VCo2 in P42/mnm | r2SCAN | V/N: 11.4 Å^3/atom
γ-BiB3O6 | r2SCAN+rVV10 | mass density: 5.96 g/cm^3 | energy above the convex hull of competing phases: 127 meV per atom | atomization energy per atom: 6.10 eV atom⁻¹; vs lab value: BiB3O6 (C2): density 4.9 g/cm³
CsZr4In2Ga2 in Cmmm, no. 65 | r2SCAN | magnetic moment: 0.00 μB/atom
CsCuTe in P4/nmm, (001) surface | r2SCAN+rVV10 | ionization energy (IE) calculated with a semilocal XC functional: 1.21 eV | electron affinity χ from a semilocal functional: 0.81 eV
Co2Ni4Pt3 in C2/m, no. 12 | r2SCAN | V/N: 12.4 Å^3/atom
NaMn4Ge2 in P4/nmm, no. 129 | r2SCAN | E_f: -0.16 eV atom⁻¹
Pd5Tl3 in Pbcm, no. 57 | r2SCAN | calculated band gap: 0.00 eV
Os2B3 in P-6m2 | r2SCAN | mass density: 14.36 g/cm^3 | energy above the convex hull of competing phases: 12 meV per atom | atomization energy per atom: 7.22 eV atom⁻¹ | N(EF): 0.18 per eV per atom; vs lab value: Os2B3 (hexagonal, P63/mmc): density 14.48 g/cm³ (theoretical density from lattice)